First-principles data

With r²SCAN+rVV10, we obtain for Bi_2/1T-PtSe2 (monolayer) (most favorable stacked or standing-up configuration) a shortest Bi-Bi bond length in the cluster of 2.69 Å, a closest contact with a surface Se atom of 3.40 Å, a cluster charge by Bader (QTAIM) partitioning of 0.15 e, a μ_spin(cluster), Hirshfeld of 0.2 μB and an adhesion energy relative to the free cluster frozen in its supported geometry (positive = bound) of 0.40 eV. With r²SCAN+rVV10, we obtain for Bi_3 on hydroxylated α-Al2O3(0001) (15.3 bridging OH nm⁻²) (most favorable stacked or standing-up configuration) a shortest Bi-Bi bond length in the cluster of 2.85 Å, a closest contact with a surface H atom of 2.86 Å, a cluster charge by Bader (QTAIM) partitioning of 0.07 e, a μ_spin(cluster), Hirshfeld of 1.0 μB and an adhesion energy relative to the free cluster frozen in its supported geometry (positive = bound) of 0.53 eV.